Computed values

Calculations on In7Te8Cl5 in P321 with HSE yield a theoretical minimum direct band gap of 1.69 eV and a theoretical Eg (with SOC) of 1.50 eV. Calculations on PbYO2 in R-3m with r²SCAN yield a magnetic moment per atom of 0.00 μ_B/atom. Calculations on Sr7CuPd8F48 in P-1 with HSE yield a theoretical Eg of 3.54 eV. With r²SCAN, we obtain for Lu2Ti2O5Se2 in I4/mmm a compression modulus of 64 GPa. Calculations on TiGeO4 in Pmma with r²SCAN+U yield a volume per atom of 11.0 Å^3/atom. With r²SCAN, we obtain for the (101) surface plane of Pb2GeO4 in P4_2/mbc (remark: perhaps lowered by a distortion) a specific surface energy of 0.40 J m⁻². With r²SCAN+rVV10, we obtain for the (102) surface plane of Ca3TeSe2 in Pmmn a specific surface energy of 0.60 J m⁻². With r²SCAN, we obtain for the (101) surface plane of K3PtO4 in P4/mmm a valence band maximum below the vacuum level of 3.21 eV. With r²SCAN, we obtain for Tl2Ba3O4 in R-3m a theoretical minimum direct band gap of 2.14 eV. With r²SCAN+rVV10, we obtain for GdIn6GaSe20 in P1 a shear modulus G of 8 GPa and an elastic modulus of 22 GPa. Calculations on monoclinic Sr2ZnWO6 with r²SCAN+rVV10 yield a formation energy of -2.77 eV per atom. Calculations on the (01-15) surface plane of AuCrO2 in R-3m with r²SCAN (remark: may be polar) yield a specific surface energy of 1.27 J m⁻². Calculations on Ni2IrPt2AgAu in Cmmm with r²SCAN+rVV10 yield a magnetic moment per atom of 0.00 μ_B/atom. Calculations on Fe3NiSi4 in R3 with GGA-PBEsol yield a ρ_calc of 6.52 g/cc, a ΔE vs. competing phases of 12 meV atom⁻¹ and a DOS at EF of 0.30 per eV per atom. With r²SCAN+rVV10, we obtain for Sn4Se3S in Pm a ρ_calc of 5.81 g/cc, a ΔE vs. competing phases of 3 meV atom⁻¹ and a cohesive energy (E_coh) of 3.62 eV per atom. With r²SCAN, we obtain for PaSbO4 in Pna2_1 a ρ_calc of 6.94 g/cc, a ΔE vs. competing phases of 33 meV atom⁻¹ and a cohesive energy (E_coh) of 6.18 eV per atom.